| crystal | symmetry | method | calculated VBM–CBM gap [eV] |
|---|---|---|---|
| RbBrO3 | R3m | an optimally tuned hybrid with spin-orbit coupling | 6.80 |